Task: estimate the r2SCAN result for Zr3AlO [Pm-3m].
Answer: mass of Mg taken up in step 1 relative to initial sample mass 1.9 %

Q: What does r2SCAN give for cubic Lu3InO [Pm-3m]?
A: The mass of Mg taken up in step 1 relative to initial sample mass is 3.3 %.